{"compound": "strontium indium arsenide (SrIn2As2)", "space_group": "P63/mmc", "method": "Boltzmann equation in r2SCAN", "proportion of κ_L due to wave-like phonon tunnelling at 300 K (Boltzmann equation, r2SCAN) [%]": 1.86, "r2SCAN BTE mode-averaged phonon linewidth normalized by frequency at 300 K [%]": 0.92}
{"compound": "Y2GeS", "space_group": "R-3m", "method": "r2SCAN meta-GGA", "E_f [eV per atom]": -1.69}
{"compound": "Zr5C4O", "space_group": "R-3m", "method": "r2SCAN with the coupling to phonons", "Sommerfeld coefficient γ (r2SCAN, SOC-corrected where applicable) [mJ/(mol K²)]": 15.03}
{"compound": "cadmium zinc telluride (CdZnTe2)", "space_group": "I-42d", "method": "AMSET without the carriers' screening of phonons (r2SCAN's bands fitted to HSE06's, with spin-orbit coupling)", "S (AMSET, n_e = 10¹⁹ cm⁻³, T = 900 K) [μV K⁻¹]": -178, "inverse electron lifetime due to polar phonons in the impurity-free crystal at 900 K [per ps]": 81.5, "relative contribution of polar optical phonons to electron scattering in the pure crystal at 900 K [%]": 91, "electron conductivity σ_n at 900 K (10¹⁹ electrons/cm³, AMSET) [S/cm]": 170}
{"compound": "Mg5SeS4", "space_group": "R-3m", "method": "r2SCAN meta-GGA", "E_f [eV per atom]": -1.62}
{"compound": "Ti2GeSi", "space_group": "P21/m", "method": "r2SCAN meta-GGA", "theoretical density [g/cc]": 5.32, "formation energy with respect to competing phases [meV atom⁻¹]": 15, "E_coh per atom [eV per atom]": 5.19, "density of states at the Fermi level [per eV per atom]": 0.24}
{"compound": "Ca4As2S", "space_group": "I-42d", "method": "r2SCAN's bands fitted to HSE06's (with spin-orbit coupling)", "SOC-included HSE06 gap of the input bands [eV]": 2.30}
{"compound": "Hf3PSe3", "space_group": "I4132", "method": "r2SCAN+rVV10", "total magnetic moment per atom [μ_B/atom]": 0.00}
{"compound": "niobium tungsten selenide (NbWSe4)", "space_group": "Pmmn", "method": "r2SCAN, from the optical spectrum", "plasma frequency ω_p of the free electrons [eV]": 2.00}
{"compound": "Li2SnGeS4", "space_group": "Cm", "method": "HSE06 hybrid DFT", "computed E_g^dir [eV]": 2.85}
{"compound": "VCu intermetallic", "space_group": "P4/nmm", "method": "r2SCAN meta-GGA", "energy width of the hyperbolic regime [eV]": 0.00, "chroma C*": 1, "CIE L*": 81, "a* (CIE 1976 L*a*b*)": 0.00, "CIE b*": 1, "lowest principal plasma energy [eV]": 2.87}
{"compound": "Y2FeCo2", "space_group": "Cmce", "system": "double counting: fixed, bands: r2scan, kelvin: 600", "method": "r2SCAN+DMFT at 600 K with a fixed double counting", "sensitivity of the electrical resistivity to a factor-of-ten decrease in the assumed scattering rate [%]": 24, "electronic contribution to the thermal conductivity at 600 K (DMFT) [W/(m·K)]": 11.78}
{"compound": "D03 Fe3Ga", "space_group": "Fm-3m", "method": "r2SCAN meta-GGA", "max. atomic moment [Bohr magnetons]": 2.71, "magnetization [T]": 1.84, "magnitude of the spin polarisation of the Fermi-level density of states [%]": 72, "E(lowest non-FM order) − E(FM) [meV per magnetic atom]": 113, "observed": "ordered moment = 2.18 μB (for Fe, 298 K, site D)"}
{"compound": "Cu2ZnGeTe4", "space_group": "I-42m", "method": "r2SCAN+rVV10", "E_f [eV per atom]": -0.20}
{"compound": "warwickite-type MgGaO(BO3)", "method": "HISS", "computed HISS band gap [eV]": 6.46, "offset of the lowest direct gap above the band gap calculated with HISS [eV]": 0.02}
{"compound": "K2PdO2", "space_group": "Immm", "method": "HSE06 hybrid DFT", "computed VBM–CBM gap [eV]": 3.31}
{"compound": "strontium silicide (Sr5Si7)", "space_group": "Cmcm", "system": "no spin", "method": "r2SCAN+rVV10", "theoretical density [g/cc]": 3.53, "E_coh per atom [eV per atom]": 4.11, "density of states at the Fermi level [per eV per atom]": 0.484}
{"compound": "As2SeS2", "space_group": "P21/c", "method": "r2SCAN meta-GGA", "r2SCAN λ_ep at a hole doping of 0.1 h⁺/atom": 1.06, "r2SCAN ω_ln for hole doping of 0.1 per atom [meV]": 6.6, "r2SCAN-based critical temperature for superconductivity in anisotropic theory under p-type doping of 0.1 holes per atom [K]": 5.9, "r2SCAN T_c for p-type doping of 0.1 holes per atom [K]": 5.7}
{"compound": "Ca2NCl", "space_group": "R-3m", "method": "r2SCAN meta-GGA", "K_0 [GPa]": 65}
{"compound": "Sb2TeS2", "space_group": "C2/m", "method": "strained cells' levels (r2SCAN, without spin-orbit coupling)", "CBM deformation potential E_def [eV]": 3.0}
{"compound": "InAsO3", "space_group": "R3m", "method": "PBE0", "computed E_g^dir [eV]": 5.73, "computed band gap with SOC [eV]": 4.98, "theoretical density [g/cc]": 5.07, "formation energy with respect to competing phases [meV atom⁻¹]": 33}
{"compound": "TlBrF", "space_group": "Pm", "method": "strained cells' levels (r2SCAN, without spin-orbit coupling)", "DP constant for holes [eV]": 2.6}
{"compound": "copper aluminum tin sulfide (CuAlSnS4)", "space_group": "P4122", "method": "HSE06 hybrid DFT", "computed E_g^dir [eV]": 1.85}
{"compound": "Na2ZnS2", "space_group": "Ibam", "method": "strained cells' stresses (r2SCAN)", "longitudinal (P-wave) modulus fed into AMSET [GPa]": 57}